{"formula": "Ag1 Te1 Tl1", "sg": "No. 62", "case": "+1.6% biaxial strain in the (001) plane", "xc": "HSE06", "distance from tellurium to the furthest atom in its first coordination sphere [Å]": 3.112, "strain perpendicular to the (001) plane [%]": -2.230}